{"formula": "the gas-phase reaction AsMe3 + HF → AsMe2F + CH4", "xc": "PBE0-D3(BJ)", "absolute wavenumber of the transition state's imaginary normal mode [1/cm]": 846, "F-H distance of the breaking bond at the TS [Å]": 1.332, "As-C distance of the breaking bond at the TS [Å]": 2.433, "length of the incipient C-H bond at the first-order saddle point [Å]": 1.245, "length of the incipient As-F bond at the first-order saddle point [Å]": 2.207}
{"formula": "gas-phase reaction SeH(NHtBu) → Se + tBuNH2", "xc": "PBE0-D3(BJ)", "absolute wavenumber of the transition state's imaginary normal mode [1/cm]": 1526, "Se-H distance of the breaking bond at the TS [Å]": 1.573, "Se-N distance of the breaking bond at the TS [Å]": 1.997, "length of the incipient N-H bond at the first-order saddle point [Å]": 1.410}
{"formula": "gas-phase reaction Hf(tBu)4 → HfH(tBu)3 + Me2C=CH2", "xc": "PBE0-D3(BJ)", "absolute wavenumber of the transition state's imaginary normal mode [1/cm]": 131, "C-H distance of the breaking bond at the TS [Å]": 1.921, "Hf-C distance of the breaking bond at the TS [Å]": 2.787, "length of the incipient Hf-H bond at the first-order saddle point [Å]": 1.853}
{"formula": "gas-phase reaction Hf(NMe2)3(NEtMe) → HfH(NMe2)3 + MeN=CHMe", "xc": "PBE0-D3(BJ)", "absolute wavenumber of the transition state's imaginary normal mode [1/cm]": 196, "C-H distance of the breaking bond at the TS [Å]": 2.178, "Hf-N distance of the breaking bond at the TS [Å]": 2.387, "length of the incipient Hf-H bond at the first-order saddle point [Å]": 1.942}
{"formula": "gas-phase reaction SiEt(OMe)3 → SiH(OMe)3 + C2H4", "xc": "PBE0-D3(BJ)", "absolute wavenumber of the transition state's imaginary normal mode [1/cm]": 578, "C-H distance of the breaking bond at the TS [Å]": 1.747, "Si-C distance of the breaking bond at the TS [Å]": 2.183, "length of the incipient Si-H bond at the first-order saddle point [Å]": 1.587}
{"formula": "gas-phase reaction Al(N(CH3)2)2(dmap) → Al(CH3N(CH3)CH2CH(CH2)O)(N(CH3)2) + HN(CH3)2", "case": "dmap: 1-dimethylamino-2-propoxide", "xc": "PBE0-D3(BJ)", "modulus of the imaginary harmonic frequency of the transition structure [1/cm]": 538, "length of the breaking C-H bond in the transition state [Å]": 1.676, "length of the breaking Al-N bond in the transition state [Å]": 1.983, "transition-state N–H distance for the bond being formed [Å]": 1.147}
{"formula": "gas-phase reaction As(OEt)3 + HF → AsF(OEt)2 + EtOH", "xc": "PBE0-D3(BJ)", "absolute wavenumber of the transition state's imaginary normal mode [1/cm]": 180, "F-H distance of the breaking bond at the TS [Å]": 1.418, "As-O distance of the breaking bond at the TS [Å]": 2.052, "length of the incipient O-H bond at the first-order saddle point [Å]": 1.031, "length of the incipient As-F bond at the first-order saddle point [Å]": 2.091}
{"formula": "gas-phase reaction MoEt6 + H2O → MoEt5(OH) + C2H6", "xc": "PBE0-D3(BJ)", "absolute wavenumber of the transition state's imaginary normal mode [1/cm]": 1236, "O-H distance of the breaking bond at the TS [Å]": 1.208, "Mo-C distance of the breaking bond at the TS [Å]": 2.514, "length of the incipient C-H bond at the first-order saddle point [Å]": 1.413, "length of the incipient Mo-O bond at the first-order saddle point [Å]": 2.232}